| Crystal | Case | Method | Remark | Segregation energy from its most stable site in bulk Cu (negative if bound) (mean per solute atom) [eV] |
|---|---|---|---|---|
| F at the asymmetric 52.2° grain boundary (3 -4 0)/(2 -11 10) (Σ75) in fcc Cu | lowest arrangement found, 4.17 solute atoms per nm² | r2SCAN | not checked against measurements; the solute changed the boundary's structure | -1.50 |